Calculated properties

GAM run on InGa2Al3P6 (indium gallium aluminum phosphide) [P3m1] finished: calculated energy band gap = 1.59 eV
r2SCAN-L run on Sc4PAs3 [Cmmm], +3% uniaxial strain along [010], other dimensions held finished: calculated energy band gap = 0.00 eV